crystal, space group, system, theory, work function Φ [eV]
Ta3Te2, "I4/mmm, no. 139", "freestanding sheet, 2 layers thick", HSE06+D3(BJ), 3.71
Mg2Pt3Sc2, "R-3m, no. 166", "(10-11) slab, slab thickness = 11.6 Å", PBEsol, 3.03
Ir5MoV4, "P4/mmm, no. 123", "(1 1 0) slab, slab thickness = 3.9 Å", PBEsol, 4.73
TiV3, "Cmcm, no. 63", "(0 0 1) slab, slab thickness = 8.4 Å", PBEsol, 4.59